Relaxed structures from a DFT study of HBr adsorbed on bare WC(0001), ending in W

They can include metastable forms and reference structures, such as a clean host or a free molecule. Learned potentials proposed many of the starting structures, and made any amorphous part.

A slab (BrC36HW48), relaxed in r2SCAN+rVV10 with the first 36 atoms held:
86
Lattice="10.0706 0 0 -5.0353 8.7213 0 0 0 25" pbc="T T F"
W 0 0 5
W 5.035 0 5
W 2.518 1.454 5
W 7.553 1.454 5
W 0 2.907 5
W 5.035 2.907 5
W -2.518 4.361 5
W 2.518 4.361 5
W 0 5.814 5
W 5.035 5.814 5
W -2.518 7.268 5
W 2.518 7.268 5
C 1.679 0 6.416
C 6.714 0 6.416
C -0.839 1.454 6.416
C 4.196 1.454 6.416
C 1.679 2.907 6.416
C 6.714 2.907 6.416
C -0.839 4.361 6.416
C 4.196 4.361 6.416
C -3.357 5.814 6.416
C 1.679 5.814 6.416
C -0.839 7.268 6.416
C 4.196 7.268 6.416
W 0 0 7.833
W 5.035 0 7.833
W 2.518 1.454 7.833
W 7.553 1.454 7.833
W 0 2.907 7.833
W 5.035 2.907 7.833
W -2.518 4.361 7.833
W 2.518 4.361 7.833
W 0 5.814 7.833
W 5.035 5.814 7.833
W -2.518 7.268 7.833
W 2.518 7.268 7.833
C 6.713 0.002 9.25
C 1.68 2.908 9.25
C -0.839 1.453 9.252
C 4.197 1.455 9.251
C 6.716 2.909 9.254
C -0.841 4.362 9.253
C 4.197 4.363 9.254
C -3.357 5.814 9.262
C 1.677 5.814 9.252
C -0.842 7.267 9.253
C 4.198 7.267 9.253
C -3.356 8.719 9.253
W 5.034 0.001 10.665
W 2.519 1.453 10.665
W 7.553 1.455 10.668
W 0.003 2.905 10.665
W 5.036 2.908 10.667
W 2.519 4.361 10.668
W 7.552 4.36 10.681
W -0.004 5.814 10.67
W 5.035 5.813 10.682
W -2.52 7.265 10.681
W 2.514 7.269 10.665
W -5.034 8.718 10.67
C 1.677 0.004 12.102
C 6.709 0.003 12.095
C 9.229 1.448 12.097
C 4.2 1.461 12.089
C 1.683 2.905 12.095
C 6.703 2.904 12.111
C -0.836 4.357 12.099
C 4.198 4.35 12.111
C 1.674 5.81 12.097
C -0.836 7.268 12.102
C 4.19 7.269 12.099
C 6.709 5.806 12.154
W 2.513 1.445 13.446
W 0.007 2.908 13.446
W 2.515 7.274 13.446
W -0.006 8.713 13.446
W 10.057 0.018 13.459
W 7.562 1.452 13.456
W 5.015 2.873 13.537
W -2.469 4.293 13.478
W 2.511 4.368 13.456
W 0.021 5.811 13.459
W 4.952 5.823 13.478
W -2.488 7.32 13.483
H 5.025 2.894 15.286
Br 6.704 5.798 15.438

A slab (BrC36HW48), relaxed in r2SCAN+rVV10 with the first 36 atoms held:
86
Lattice="10.0706 0 0 -5.0353 8.7213 0 0 0 25" pbc="T T F"
W 0 0 5
W 5.035 0 5
W 2.518 1.454 5
W 7.553 1.454 5
W 0 2.907 5
W 5.035 2.907 5
W -2.518 4.361 5
W 2.518 4.361 5
W 0 5.814 5
W 5.035 5.814 5
W -2.518 7.268 5
W 2.518 7.268 5
C 1.679 0 6.416
C 6.714 0 6.416
C -0.839 1.454 6.416
C 4.196 1.454 6.416
C 1.679 2.907 6.416
C 6.714 2.907 6.416
C -0.839 4.361 6.416
C 4.196 4.361 6.416
C -3.357 5.814 6.416
C 1.679 5.814 6.416
C -0.839 7.268 6.416
C 4.196 7.268 6.416
W 0 0 7.833
W 5.035 0 7.833
W 2.518 1.454 7.833
W 7.553 1.454 7.833
W 0 2.907 7.833
W 5.035 2.907 7.833
W -2.518 4.361 7.833
W 2.518 4.361 7.833
W 0 5.814 7.833
W 5.035 5.814 7.833
W -2.518 7.268 7.833
W 2.518 7.268 7.833
C 1.679 0.001 9.252
C -0.837 1.457 9.254
C 4.196 1.453 9.252
C 1.679 2.909 9.26
C 6.713 2.908 9.252
C -0.84 4.362 9.259
C 4.191 4.362 9.258
C 1.679 5.814 9.264
C 6.712 5.814 9.253
C -0.838 7.264 9.254
C 4.195 7.268 9.256
C 1.68 8.72 9.253
W 0.001 0.001 10.666
W 5.037 -0.001 10.663
W 2.519 1.454 10.668
W 7.553 1.456 10.662
W 0 2.91 10.675
W 5.034 2.906 10.666
W 2.516 4.361 10.683
W 7.552 4.36 10.669
W 0 5.814 10.681
W 5.033 5.816 10.671
W -2.52 7.267 10.663
W 2.518 7.267 10.676
C 6.715 0.009 12.093
C 4.2 1.445 12.096
C -0.838 1.456 12.091
C 1.677 2.896 12.12
C 6.709 2.905 12.096
C -0.849 4.36 12.127
C 4.191 4.356 12.105
C 1.675 5.816 12.143
C 6.71 5.812 12.092
C -0.843 7.266 12.094
C 4.199 7.276 12.109
C -3.354 8.718 12.096
W 7.559 1.462 13.446
W 5.032 2.89 13.449
W -2.522 7.255 13.447
W 0.008 8.708 13.447
W 0.014 0.026 13.45
W 2.54 1.419 13.456
W -0.008 2.887 13.479
W 2.532 4.332 13.499
W 7.503 4.364 13.457
W -0.036 5.84 13.488
W 5.044 5.815 13.46
W 2.525 7.328 13.472
H 3.36 5.835 14.457
Br 0.809 4.339 15.546

A slab (BrC36HW48), relaxed in rev-vdW-DF2 with the first 36 atoms held:
86
Lattice="10.1008 0 0 -5.0504 8.7475 0 0 0 25.075" pbc="T T F"
W 0 0 5.015
W 5.05 0 5.015
W 2.526 1.458 5.015
W 7.576 1.458 5.015
W 0 2.916 5.015
W 5.05 2.916 5.015
W -2.526 4.374 5.015
W 2.526 4.374 5.015
W 0 5.831 5.015
W 5.05 5.831 5.015
W -2.526 7.29 5.015
W 2.526 7.29 5.015
C 1.684 0 6.435
C 6.734 0 6.435
C -0.842 1.458 6.435
C 4.209 1.458 6.435
C 1.684 2.916 6.435
C 6.734 2.916 6.435
C -0.841 4.374 6.435
C 4.209 4.374 6.435
C -3.367 5.831 6.435
C 1.684 5.831 6.435
C -0.842 7.29 6.435
C 4.209 7.29 6.435
W 0 0 7.856
W 5.05 0 7.856
W 2.526 1.458 7.856
W 7.576 1.458 7.856
W 0 2.916 7.856
W 5.05 2.916 7.856
W -2.526 4.374 7.856
W 2.526 4.374 7.856
W 0 5.831 7.856
W 5.05 5.831 7.856
W -2.526 7.29 7.856
W 2.526 7.29 7.856
C 1.684 0.002 9.282
C 6.734 0.001 9.281
C -0.841 1.458 9.281
C 4.208 1.458 9.282
C 1.684 2.916 9.283
C 6.734 2.916 9.281
C -0.841 4.374 9.281
C 4.208 4.373 9.281
C -3.367 5.832 9.281
C 1.684 5.832 9.281
C -0.842 7.29 9.281
C 4.209 7.29 9.281
W 0.002 0.001 10.704
W 5.049 0.001 10.704
W 2.525 1.458 10.706
W 7.576 1.458 10.702
W 0.002 2.915 10.705
W 5.048 2.915 10.704
W -2.526 4.374 10.703
W 2.525 4.372 10.705
W 0 5.832 10.703
W 5.05 5.832 10.702
W -2.525 7.291 10.704
W 2.526 7.29 10.703
C 1.688 0.007 12.147
C 6.734 -0.001 12.139
C -0.841 1.457 12.14
C 4.199 1.457 12.147
C 6.733 2.914 12.139
C -0.843 4.373 12.139
C 4.208 4.371 12.14
C 1.683 5.831 12.139
C 6.732 5.83 12.138
C -0.843 7.29 12.141
C 4.208 7.289 12.139
C 1.686 2.908 12.154
W 2.53 1.447 13.543
W 7.579 1.458 13.498
W -0.011 2.926 13.498
W 5.062 2.917 13.496
W -2.526 4.374 13.5
W 2.521 4.388 13.497
W -0.001 5.833 13.501
W 5.048 5.829 13.497
W -2.53 7.281 13.497
W 2.524 7.29 13.501
W 0.009 8.747 13.497
W 5.043 8.738 13.497
Br 2.33 1.779 16.262
H 3.06 0.706 16.954

A slab (BrC36HW48), relaxed in vdW-DF2 with the first 36 atoms held:
86
Lattice="10.3133 0 0 -5.1566 8.9315 0 0 0 25.6025" pbc="T T F"
W 0 0 5.12
W 5.156 0 5.12
W 2.579 1.489 5.12
W 7.735 1.489 5.12
W 0 2.977 5.12
W 5.156 2.977 5.12
W -2.579 4.466 5.12
W 2.579 4.466 5.12
W 0 5.954 5.12
W 5.156 5.954 5.12
W -2.579 7.443 5.12
W 2.579 7.443 5.12
C 1.719 0 6.571
C 6.876 0 6.571
C -0.859 1.489 6.571
C 4.297 1.489 6.571
C 1.719 2.977 6.571
C 6.876 2.977 6.571
C -0.859 4.466 6.571
C 4.297 4.466 6.571
C -3.438 5.954 6.571
C 1.72 5.954 6.571
C -0.859 7.443 6.571
C 4.297 7.443 6.571
W 0 0 8.022
W 5.156 0 8.022
W 2.579 1.489 8.022
W 7.735 1.489 8.022
W 0 2.977 8.022
W 5.156 2.977 8.022
W -2.579 4.466 8.022
W 2.579 4.466 8.022
W 0 5.954 8.022
W 5.156 5.954 8.022
W -2.579 7.443 8.022
W 2.579 7.443 8.022
C 1.72 0.002 9.475
C 6.875 0.001 9.473
C -0.858 1.489 9.473
C 4.296 1.489 9.475
C 1.72 2.977 9.476
C 6.875 2.978 9.473
C -0.859 4.466 9.474
C 4.297 4.466 9.473
C -3.438 5.955 9.473
C 1.719 5.955 9.474
C -0.86 7.444 9.473
C 4.298 7.444 9.473
W 0.002 0.002 10.924
W 5.155 0.001 10.924
W 2.578 1.489 10.929
W 7.735 1.489 10.922
W 0.001 2.976 10.925
W 5.155 2.977 10.924
W -2.579 4.466 10.923
W 2.579 4.464 10.925
W 0 5.955 10.923
W 5.156 5.954 10.922
W -2.578 7.445 10.924
W 2.579 7.443 10.923
C 1.722 0.005 12.396
C 4.288 1.487 12.396
C 9.454 1.487 12.388
C 1.721 2.969 12.402
C 6.874 2.975 12.387
C -0.861 4.465 12.387
C 4.296 4.463 12.388
C 1.718 5.953 12.387
C 6.874 5.952 12.387
C -0.861 7.442 12.388
C 4.297 7.441 12.387
C 1.719 8.93 12.387
W 2.582 1.48 13.817
W 7.738 1.488 13.775
W -0.009 2.986 13.774
W 5.167 2.978 13.773
W -2.579 4.466 13.777
W 2.575 4.478 13.774
W -0.001 5.955 13.777
W 5.155 5.952 13.774
W -2.583 7.435 13.773
W 2.578 7.443 13.777
W 0.008 8.93 13.773
W 5.149 8.923 13.774
Br 2.417 1.74 16.821
H 3.17 0.654 17.437

A slab (BrC36HW48), relaxed in RPBE with the first 36 atoms held:
86
Lattice="10.1612 0 0 -5.0806 8.7998 0 0 0 25.225" pbc="T T F"
W 0 0 5.045
W 5.08 0 5.045
W 2.541 1.467 5.045
W 7.621 1.467 5.045
W 0 2.933 5.045
W 5.08 2.933 5.045
W -2.541 4.4 5.045
W 2.541 4.4 5.045
W 0 5.866 5.045
W 5.08 5.866 5.045
W -2.541 7.333 5.045
W 2.541 7.333 5.045
C 1.694 0 6.474
C 6.774 0 6.474
C -0.847 1.467 6.474
C 4.234 1.467 6.474
C 1.694 2.933 6.474
C 6.774 2.933 6.474
C -0.847 4.4 6.474
C 4.234 4.4 6.474
C -3.387 5.866 6.474
C 1.694 5.866 6.474
C -0.847 7.333 6.474
C 4.234 7.333 6.474
W 0 0 7.904
W 5.08 0 7.904
W 2.541 1.467 7.904
W 7.621 1.467 7.904
W 0 2.933 7.904
W 5.08 2.933 7.904
W -2.541 4.4 7.904
W 2.541 4.4 7.904
W 0 5.866 7.904
W 5.08 5.866 7.904
W -2.541 7.333 7.904
W 2.541 7.333 7.904
C 1.695 0.002 9.337
C 6.774 0.001 9.335
C -0.846 1.467 9.335
C 4.232 1.467 9.337
C 1.695 2.933 9.338
C 6.774 2.934 9.335
C -0.846 4.4 9.335
C 4.234 4.4 9.335
C -3.387 5.867 9.335
C 1.694 5.867 9.335
C -0.847 7.334 9.335
C 4.234 7.334 9.335
W 0.002 0.002 10.766
W 5.079 0.001 10.766
W 2.54 1.467 10.771
W 7.622 1.467 10.764
W 0.002 2.932 10.767
W 5.078 2.933 10.766
W -2.541 4.4 10.764
W 2.541 4.398 10.767
W 0 5.867 10.764
W 5.08 5.866 10.763
W -2.54 7.335 10.766
W 2.541 7.333 10.764
C 1.697 0.006 12.22
C -0.847 1.465 12.211
C 4.224 1.465 12.22
C 1.696 2.925 12.225
C 6.773 2.931 12.21
C -0.848 4.399 12.21
C 4.233 4.397 12.211
C 1.692 5.865 12.21
C 6.772 5.864 12.209
C -0.848 7.332 12.211
C 4.233 7.332 12.21
C 1.694 8.799 12.209
W 2.544 1.458 13.623
W 7.623 1.466 13.574
W -0.01 2.941 13.573
W 5.091 2.934 13.572
W -2.541 4.4 13.575
W 2.537 4.412 13.573
W -0.001 5.867 13.575
W 5.079 5.864 13.572
W -2.544 7.324 13.572
W 2.54 7.333 13.576
W 0.008 8.798 13.572
W 5.073 8.791 13.573
Br 2.38 1.721 16.496
H 3.135 0.648 17.127

A slab (BrC36HW48), relaxed in rev-vdW-DF2 with the first 36 atoms held:
86
Lattice="10.1008 0 0 -5.0504 8.7475 0 0 0 25.075" pbc="T T F"
W 0 0 5.015
W 5.05 0 5.015
W 2.526 1.458 5.015
W 7.576 1.458 5.015
W 0 2.916 5.015
W 5.05 2.916 5.015
W -2.526 4.374 5.015
W 2.526 4.374 5.015
W 0 5.831 5.015
W 5.05 5.831 5.015
W -2.526 7.29 5.015
W 2.526 7.29 5.015
C 1.684 0 6.435
C 6.734 0 6.435
C -0.842 1.458 6.435
C 4.209 1.458 6.435
C 1.684 2.916 6.435
C 6.734 2.916 6.435
C -0.841 4.374 6.435
C 4.209 4.374 6.435
C -3.367 5.831 6.435
C 1.684 5.831 6.435
C -0.842 7.29 6.435
C 4.209 7.29 6.435
W 0 0 7.856
W 5.05 0 7.856
W 2.526 1.458 7.856
W 7.576 1.458 7.856
W 0 2.916 7.856
W 5.05 2.916 7.856
W -2.526 4.374 7.856
W 2.526 4.374 7.856
W 0 5.831 7.856
W 5.05 5.831 7.856
W -2.526 7.29 7.856
W 2.526 7.29 7.856
C 1.683 0 9.28
C -0.842 1.459 9.28
C 4.211 1.458 9.283
C 1.686 2.918 9.282
C 6.732 2.917 9.283
C -0.842 4.375 9.282
C 4.208 4.373 9.291
C 1.685 5.831 9.287
C 6.731 5.832 9.283
C -0.841 7.29 9.284
C 4.208 7.287 9.283
C 1.684 8.746 9.285
W 0 0.002 10.696
W 5.052 0 10.704
W 2.526 1.459 10.699
W 7.576 1.457 10.7
W 0.001 2.917 10.696
W 5.051 2.917 10.709
W 2.527 4.374 10.713
W 7.572 4.376 10.7
W -0.001 5.832 10.704
W 5.049 5.831 10.709
W -2.525 7.291 10.7
W 2.527 7.287 10.707
C 1.68 0.004 12.134
C -0.84 1.46 12.133
C 4.204 1.46 12.138
C 1.685 2.909 12.14
C 6.738 2.917 12.142
C -0.848 4.368 12.132
C 6.73 5.83 12.141
C -0.848 7.29 12.148
C 4.21 7.291 12.138
C 1.687 8.746 12.146
C 4.208 4.367 12.184
C 1.683 5.827 12.154
W 5.038 0.016 13.502
W 10.089 0.002 13.486
W 2.518 1.432 13.491
W 7.591 1.476 13.492
W 0.006 2.915 13.484
W 5.088 2.856 13.521
W -2.5 4.38 13.493
W 2.468 4.355 13.527
W -0.012 5.821 13.501
W 5.077 5.886 13.522
W -2.543 7.288 13.489
W 2.53 7.309 13.51
H 0.836 7.298 14.514
Br 4.215 4.363 15.494

A slab (BrC36HW48), relaxed in vdW-DF2 with the first 36 atoms held:
86
Lattice="10.3133 0 0 -5.1566 8.9315 0 0 0 25.6025" pbc="T T F"
W 0 0 5.12
W 5.156 0 5.12
W 2.579 1.489 5.12
W 7.735 1.489 5.12
W 0 2.977 5.12
W 5.156 2.977 5.12
W -2.579 4.466 5.12
W 2.579 4.466 5.12
W 0 5.954 5.12
W 5.156 5.954 5.12
W -2.579 7.443 5.12
W 2.579 7.443 5.12
C 1.719 0 6.571
C 6.876 0 6.571
C -0.859 1.489 6.571
C 4.297 1.489 6.571
C 1.719 2.977 6.571
C 6.876 2.977 6.571
C -0.859 4.466 6.571
C 4.297 4.466 6.571
C -3.438 5.954 6.571
C 1.72 5.954 6.571
C -0.859 7.443 6.571
C 4.297 7.443 6.571
W 0 0 8.022
W 5.156 0 8.022
W 2.579 1.489 8.022
W 7.735 1.489 8.022
W 0 2.977 8.022
W 5.156 2.977 8.022
W -2.579 4.466 8.022
W 2.579 4.466 8.022
W 0 5.954 8.022
W 5.156 5.954 8.022
W -2.579 7.443 8.022
W 2.579 7.443 8.022
C 1.719 0.001 9.473
C -0.86 1.489 9.472
C 4.299 1.49 9.477
C 1.721 2.98 9.476
C 6.873 2.979 9.476
C -0.86 4.468 9.475
C 4.297 4.466 9.486
C 1.721 5.953 9.481
C 6.872 5.955 9.476
C -0.858 7.443 9.477
C 4.296 7.441 9.477
C 1.72 8.93 9.479
W 0.001 0.003 10.915
W 2.58 1.492 10.919
W 7.736 1.487 10.919
W 0 2.979 10.914
W 5.157 2.979 10.931
W 2.58 4.466 10.935
W 7.73 4.468 10.92
W -0.002 5.954 10.924
W 5.155 5.954 10.931
W -2.578 7.446 10.919
W 2.581 7.438 10.927
W 0.003 8.931 10.923
C 1.716 0.005 12.381
C -0.858 1.491 12.38
C 4.296 1.49 12.388
C 1.719 2.973 12.389
C 6.877 2.976 12.391
C -0.867 4.461 12.379
C 4.296 4.459 12.445
C 1.717 5.946 12.406
C 6.87 5.956 12.39
C -0.865 7.443 12.397
C 4.301 7.443 12.389
C 1.724 8.928 12.395
W 5.138 0.024 13.778
W 10.3 0.005 13.76
W 2.568 1.458 13.765
W 7.753 1.507 13.765
W 5.201 2.909 13.801
W 0.006 2.974 13.758
W 2.51 4.444 13.807
W -2.55 4.472 13.768
W -0.019 5.935 13.777
W 5.19 6.017 13.802
W -2.596 7.442 13.763
W 2.591 7.467 13.785
H 0.853 7.452 14.763
Br 4.301 4.455 15.867

A slab (BrC36HW48), relaxed in RPBE with the first 36 atoms held:
86
Lattice="10.1612 0 0 -5.0806 8.7998 0 0 0 25.225" pbc="T T F"
W 0 0 5.045
W 5.08 0 5.045
W 2.541 1.467 5.045
W 7.621 1.467 5.045
W 0 2.933 5.045
W 5.08 2.933 5.045
W -2.541 4.4 5.045
W 2.541 4.4 5.045
W 0 5.866 5.045
W 5.08 5.866 5.045
W -2.541 7.333 5.045
W 2.541 7.333 5.045
C 1.694 0 6.474
C 6.774 0 6.474
C -0.847 1.467 6.474
C 4.234 1.467 6.474
C 1.694 2.933 6.474
C 6.774 2.933 6.474
C -0.847 4.4 6.474
C 4.234 4.4 6.474
C -3.387 5.866 6.474
C 1.694 5.866 6.474
C -0.847 7.333 6.474
C 4.234 7.333 6.474
W 0 0 7.904
W 5.08 0 7.904
W 2.541 1.467 7.904
W 7.621 1.467 7.904
W 0 2.933 7.904
W 5.08 2.933 7.904
W -2.541 4.4 7.904
W 2.541 4.4 7.904
W 0 5.866 7.904
W 5.08 5.866 7.904
W -2.541 7.333 7.904
W 2.541 7.333 7.904
C 1.694 0.001 9.335
C -0.847 1.468 9.335
C 4.236 1.468 9.338
C 1.696 2.936 9.337
C 6.772 2.934 9.338
C -0.847 4.402 9.336
C 4.234 4.4 9.347
C 1.695 5.866 9.342
C 6.771 5.867 9.338
C -0.846 7.333 9.339
C 4.233 7.331 9.338
C 1.694 8.799 9.34
W 0 0.002 10.757
W 5.083 0 10.765
W 2.542 1.468 10.761
W 7.622 1.466 10.761
W 0.001 2.935 10.757
W 5.082 2.934 10.771
W 2.542 4.4 10.775
W 7.617 4.402 10.762
W -0.001 5.867 10.765
W 5.079 5.866 10.771
W -2.541 7.335 10.761
W 2.542 7.33 10.769
C 1.69 0.004 12.205
C -0.845 1.47 12.204
C 4.229 1.469 12.209
C 1.695 2.927 12.211
C 6.779 2.935 12.213
C -0.854 4.395 12.203
C 1.693 5.862 12.225
C 6.771 5.866 12.212
C -0.853 7.334 12.219
C 4.236 7.335 12.21
C 1.698 8.799 12.218
C 4.233 4.394 12.258
W 5.068 0.015 13.578
W 10.149 0.003 13.561
W 2.533 1.441 13.566
W 7.637 1.484 13.567
W 0.005 2.933 13.559
W 5.118 2.874 13.596
W -2.515 4.406 13.568
W 2.484 4.381 13.603
W -0.012 5.856 13.576
W 5.107 5.92 13.598
W -2.559 7.332 13.565
W 2.545 7.353 13.585
H 0.84 7.343 14.59
Br 4.242 4.389 15.598
